DFT results

Q: What does r2SCAN+rVV10 give for Br3 I1 Nb1 (space group Immm)?
A: The average volume per atom is 31 A^3/atom.

Task: estimate the r2SCAN0 result for Mg2SiO4 (space group Cmc21).
Answer: enthalpy of formation -2.9 eV/atom
In the lab, Mg2SiO4 (forsterite, Pnma) shows a formation enthalpy of -2174.4 kJ/mol (298 K, assessed for consistency with phase equilibria).